We ran a collision-limit estimate on PBE0-D3(BJ) on the gas-phase reaction InH2Et → InH2 + Et (remark: not checked against measurements) and found that its log10 k<sub>∞</sub> (s⁻¹), upper bound, 200 °C is -7.4, its log10 k<sub>∞</sub> (s⁻¹), upper bound, 300 °C is -2.9 and its log10 k<sub>∞</sub> (s⁻¹), upper bound, 400 °C is 0.2. We ran a collision-limit estimate on PBE0-D3(BJ) on the gas-phase reaction LaCl2(OSiMe3) → LaCl2 + OSiMe3 (remark: not checked against measurements) and found that its log10 k<sub>∞</sub> (s⁻¹), upper bound, 200 °C is -41.3, its log10 k<sub>∞</sub> (s⁻¹), upper bound, 300 °C is -30.7 and its log10 k<sub>∞</sub> (s⁻¹), upper bound, 400 °C is -23.3. When the gas-phase reaction B(NMe2)2(OiPr) → B(NMe2)2 + OiPr is calculated with a collision-limit estimate on CCSD(T)//PBE0-D3(BJ) (remark: not checked against measurements), the log10 k<sub>∞</sub> (s⁻¹), upper bound, 200 °C is -39.1, the log10 k<sub>∞</sub> (s⁻¹), upper bound, 300 °C is -28.7 and the log10 k<sub>∞</sub> (s⁻¹), upper bound, 400 °C is -21.4. We ran a collision-limit estimate on PBE0-D3(BJ) on the gas-phase reaction [Ba(OiPr)2]2 → 2 Ba(OiPr)2 (remark: not checked against measurements) and found that its log10 k<sub>∞</sub> (s⁻¹), upper bound, 200 °C is -1.0, its log10 k<sub>∞</sub> (s⁻¹), upper bound, 300 °C is 3.0 and its log10 k<sub>∞</sub> (s⁻¹), upper bound, 400 °C is 5.7. We ran a collision-limit estimate on ωB97M(2)//PBE0-D3(BJ) on the gas-phase reaction InBr3 → InBr2 + Br (remark: not checked against measurements) and found that its log10 k<sub>∞</sub> (s⁻¹), upper bound, 200 °C is -17.0, its log10 k<sub>∞</sub> (s⁻¹), upper bound, 300 °C is -11.0 and its log10 k<sub>∞</sub> (s⁻¹), upper bound, 400 °C is -6.8. We ran a collision-limit estimate on ωB97M(2)//PBE0-D3(BJ) on the gas-phase reaction Zn(NMe2) → Zn + NMe2 (remark: not checked against measurements) and found that its log10 k<sub>∞</sub> (s⁻¹), upper bound, 200 °C is 10.4, its log10 k<sub>∞</sub> (s⁻¹), upper bound, 300 °C is 11.2 and its log10 k<sub>∞</sub> (s⁻¹), upper bound, 400 °C is 11.9. When the gas-phase reaction Sn(SiH3)Cl3 → SnCl3 + SiH3 is calculated with a collision-limit estimate on ωB97M-V//PBE0-D3(BJ) (remark: not checked against measurements), the log10 k<sub>∞</sub> (s⁻¹), upper bound, 200 °C is -11.4, the log10 k<sub>∞</sub> (s⁻¹), upper bound, 300 °C is -6.2 and the log10 k<sub>∞</sub> (s⁻¹), upper bound, 400 °C is -2.5. When the gas-phase reaction Ir(hfac)(C2H4)2 → Ir(C2H4)2 + hfac (hfac: hexafluoroacetylacetonato) is calculated with a collision-limit estimate on ωB97M(2)//PBE0-D3(BJ) (remark: not checked against measurements), the log10 k<sub>∞</sub> (s⁻¹), upper bound, 200 °C is -24.6, the log10 k<sub>∞</sub> (s⁻¹), upper bound, 300 °C is -16.5 and the log10 k<sub>∞</sub> (s⁻¹), upper bound, 400 °C is -10.8. When the gas-phase reaction B(allyl)Cl2 → BCl2 + allyl is calculated with a collision-limit estimate on ωB97M(2)//PBE0-D3(BJ) (remark: not checked against measurements), the log10 k<sub>∞</sub> (s⁻¹), upper bound, 200 °C is -23.2, the log10 k<sub>∞</sub> (s⁻¹), upper bound, 300 °C is -15.9 and the log10 k<sub>∞</sub> (s⁻¹), upper bound, 400 °C is -10.8. We ran a collision-limit estimate on CCSD(T)//PBE0-D3(BJ) on the gas-phase reaction GeH2Br2 → GeH2Br + Br (remark: not checked against measurements) and found that its log10 k<sub>∞</sub> (s⁻¹), upper bound, 200 °C is -20.0, its log10 k<sub>∞</sub> (s⁻¹), upper bound, 300 °C is -13.6 and its log10 k<sub>∞</sub> (s⁻¹), upper bound, 400 °C is -9.0. When the gas-phase reaction MoEt4 → MoEt3 + Et is calculated with a collision-limit estimate on r2SCAN-D4//PBE0-D3(BJ) (remark: not checked against measurements), the log10 k<sub>∞</sub> (s⁻¹), upper bound, 200 °C is -5.4, the log10 k<sub>∞</sub> (s⁻¹), upper bound, 300 °C is -0.9 and the log10 k<sub>∞</sub> (s⁻¹), upper bound, 400 °C is 2.3. We ran a collision-limit estimate on ωB97M-V//PBE0-D3(BJ) on the gas-phase reaction HfI(NMe2)3 → Hf(NMe2)3 + I (remark: not checked against measurements) and found that its log10 k<sub>∞</sub> (s⁻¹), upper bound, 200 °C is -27.0, its log10 k<sub>∞</sub> (s⁻¹), upper bound, 300 °C is -19.3 and its log10 k<sub>∞</sub> (s⁻¹), upper bound, 400 °C is -13.9. When the gas-phase reaction Cr(dmp)3 → Cr(dmp)2 + dmp (dmp: 3-dimethylaminopropyl) is calculated with a collision-limit estimate on ωB97M-V//PBE0-D3(BJ) (remark: not checked against measurements), the log10 k<sub>∞</sub> (s⁻¹), upper bound, 200 °C is 5.0, the log10 k<sub>∞</sub> (s⁻¹), upper bound, 300 °C is 8.0 and the log10 k<sub>∞</sub> (s⁻¹), upper bound, 400 °C is 10.1. We ran a collision-limit estimate on ωB97M(2)//PBE0-D3(BJ) on the gas-phase reaction Ta(NtBu)(NEt2)3 → Ta(NtBu)(NEt2)2 + NEt2 (remark: not checked against measurements) and found that its log10 k<sub>∞</sub> (s⁻¹), upper bound, 200 °C is -21.7, its log10 k<sub>∞</sub> (s⁻¹), upper bound, 300 °C is -14.2 and its log10 k<sub>∞</sub> (s⁻¹), upper bound, 400 °C is -9.0. We ran a collision-limit estimate on ωB97M(2)//PBE0-D3(BJ) on the gas-phase reaction Zr(NCO)4 → Zr(NCO)3 + NCO (remark: not checked against measurements) and found that its log10 k<sub>∞</sub> (s⁻¹), upper bound, 200 °C is -35.8, its log10 k<sub>∞</sub> (s⁻¹), upper bound, 300 °C is -26.2 and its log10 k<sub>∞</sub> (s⁻¹), upper bound, 400 °C is -19.4. When the gas-phase reaction [ZrI4]2 → 2 ZrI4 is calculated with a collision-limit estimate on r2SCAN-D4//PBE0-D3(BJ) (remark: not checked against measurements; at the collision or kT/h limit), the log10 k<sub>∞</sub> (s⁻¹), upper bound, 200 °C is 13.0. We ran a collision-limit estimate on PBE0-D3(BJ) on the gas-phase reaction CoCp(C2Me2)(CO) → CoCp(C2Me2) + CO (C2Me2: 2-butyne) (remark: not checked against measurements; a ground state's spin is unsure) and found that its log10 k<sub>∞</sub> (s⁻¹), upper bound, 200 °C is 10.0, its log10 k<sub>∞</sub> (s⁻¹), upper bound, 300 °C is 11.5 and its log10 k<sub>∞</sub> (s⁻¹), upper bound, 400 °C is 12.5. When the gas-phase reaction GaH2(tBu) → GaH2 + tBu is calculated with a collision-limit estimate on CCSD(T)//PBE0-D3(BJ) (remark: not checked against measurements), the log10 k<sub>∞</sub> (s⁻¹), upper bound, 200 °C is -12.3, the log10 k<sub>∞</sub> (s⁻¹), upper bound, 300 °C is -7.0 and the log10 k<sub>∞</sub> (s⁻¹), upper bound, 400 °C is -3.3. When the gas-phase reaction GaHBr2 → GaHBr + Br is calculated with a collision-limit estimate on PBE0-D3(BJ) (remark: not checked against measurements), the log10 k<sub>∞</sub> (s⁻¹), upper bound, 200 °C is -22.7, the log10 k<sub>∞</sub> (s⁻¹), upper bound, 300 °C is -15.8 and the log10 k<sub>∞</sub> (s⁻¹), upper bound, 400 °C is -11.0. We ran a collision-limit estimate on PBE0-D3(BJ) on the gas-phase reaction [YF3]2 → 2 YF3 (remark: not checked against measurements) and found that its log10 k<sub>∞</sub> (s⁻¹), upper bound, 200 °C is -8.6, its log10 k<sub>∞</sub> (s⁻¹), upper bound, 300 °C is -3.9 and its log10 k<sub>∞</sub> (s⁻¹), upper bound, 400 °C is -0.6. When the gas-phase reaction PtCl → Pt + Cl is calculated with a collision-limit estimate on PBE0-D3(BJ) (remark: not checked against measurements; spin-orbit coupling is treated only roughly; a ground state's spin is unsure), the log10 k<sub>∞</sub> (s⁻¹), upper bound, 200 °C is -17.4, the log10 k<sub>∞</sub> (s⁻¹), upper bound, 300 °C is -11.8 and the log10 k<sub>∞</sub> (s⁻¹), upper bound, 400 °C is -7.8. We ran a collision-limit estimate on ωB97M(2)//PBE0-D3(BJ) on the gas-phase reaction SiCpMe3 → SiCpMe2 + Me (remark: not checked against measurements) and found that its log10 k<sub>∞</sub> (s⁻¹), upper bound, 200 °C is -24.4, its log10 k<sub>∞</sub> (s⁻¹), upper bound, 300 °C is -16.9 and its log10 k<sub>∞</sub> (s⁻¹), upper bound, 400 °C is -11.6. When the gas-phase reaction BH3(py) → BH3 + pyridine (py: pyridine) is calculated with a collision-limit estimate on r2SCAN-D4//PBE0-D3(BJ) (remark: not checked against measurements), the log10 k<sub>∞</sub> (s⁻¹), upper bound, 200 °C is 0.8, the log10 k<sub>∞</sub> (s⁻¹), upper bound, 300 °C is 3.7 and the log10 k<sub>∞</sub> (s⁻¹), upper bound, 400 °C is 5.7. When the gas-phase reaction Rh(Me-amd)(C2H4)2 → Rh(Me-amd)(C2H4) + C2H4 (Me-amd: N,N'-dimethylacetamidinato) is calculated with a collision-limit estimate on PBE0-D3(BJ) (remark: not checked against measurements), the log10 k<sub>∞</sub> (s⁻¹), upper bound, 200 °C is 0.8, the log10 k<sub>∞</sub> (s⁻¹), upper bound, 300 °C is 3.8 and the log10 k<sub>∞</sub> (s⁻¹), upper bound, 400 °C is 6.0. We ran a collision-limit estimate on ωB97M(2)//PBE0-D3(BJ) on the gas-phase reaction AsH2(vinyl) → AsH2 + vinyl (remark: not checked against measurements) and found that its log10 k<sub>∞</sub> (s⁻¹), upper bound, 200 °C is -15.2, its log10 k<sub>∞</sub> (s⁻¹), upper bound, 300 °C is -9.3 and its log10 k<sub>∞</sub> (s⁻¹), upper bound, 400 °C is -5.2. We ran a collision-limit estimate on r2SCAN-D4//PBE0-D3(BJ) on the gas-phase reaction [InMe2(OAc)]2 → 2 InMe2(OAc) (remark: not checked against measurements) and found that its log10 k<sub>∞</sub> (s⁻¹), upper bound, 200 °C is 10.7 and its log10 k<sub>∞</sub> (s⁻¹), upper bound, 300 °C is 12.4. When the gas-phase reaction AlHCl2 → AlCl2 + H is calculated with a collision-limit estimate on ωB97M-V//PBE0-D3(BJ) (remark: not checked against measurements), the log10 k<sub>∞</sub> (s⁻¹), upper bound, 200 °C is -22.7, the log10 k<sub>∞</sub> (s⁻¹), upper bound, 300 °C is -15.9 and the log10 k<sub>∞</sub> (s⁻¹), upper bound, 400 °C is -11.0. We ran a collision-limit estimate on ωB97M-V//PBE0-D3(BJ) on the gas-phase reaction MoOCl4 → MoCl4 + O (remark: not checked against measurements; unsure, as CCSD(T) disagrees) and found that its log10 k<sub>∞</sub> (s⁻¹), upper bound, 200 °C is -29.0, its log10 k<sub>∞</sub> (s⁻¹), upper bound, 300 °C is -20.9 and its log10 k<sub>∞</sub> (s⁻¹), upper bound, 400 °C is -15.2. We ran a collision-limit estimate on CCSD(T)//PBE0-D3(BJ) on the gas-phase reaction AlMe2(SiH3) → AlMe2 + SiH3 (remark: not checked against measurements) and found that its log10 k<sub>∞</sub> (s⁻¹), upper bound, 200 °C is -15.6, its log10 k<sub>∞</sub> (s⁻¹), upper bound, 300 °C is -10.0 and its log10 k<sub>∞</sub> (s⁻¹), upper bound, 400 °C is -6.0. When the gas-phase reaction TeMe(iPr) → TeMe + iPr is calculated with a collision-limit estimate on ωB97M-V//PBE0-D3(BJ) (remark: not checked against measurements; spin-orbit coupling is treated only roughly), the log10 k<sub>∞</sub> (s⁻¹), upper bound, 200 °C is -2.9, the log10 k<sub>∞</sub> (s⁻¹), upper bound, 300 °C is 0.9 and the log10 k<sub>∞</sub> (s⁻¹), upper bound, 400 °C is 3.5. We ran a collision-limit estimate on CCSD(T)//PBE0-D3(BJ) on the gas-phase reaction ZrCp2(OEt)2 → ZrCp2(OEt) + OEt (remark: not checked against measurements) and found that its log10 k<sub>∞</sub> (s⁻¹), upper bound, 200 °C is -23.3, its log10 k<sub>∞</sub> (s⁻¹), upper bound, 300 °C is -15.6 and its log10 k<sub>∞</sub> (s⁻¹), upper bound, 400 °C is -10.1. When the gas-phase reaction HfCl4(SMe2) → HfCl4 + Me2S is calculated with a collision-limit estimate on ωB97M(2)//PBE0-D3(BJ) (remark: not checked against measurements), the log10 k<sub>∞</sub> (s⁻¹), upper bound, 200 °C is 9.3, the log10 k<sub>∞</sub> (s⁻¹), upper bound, 300 °C is 10.8 and the log10 k<sub>∞</sub> (s⁻¹), upper bound, 400 °C is 11.8.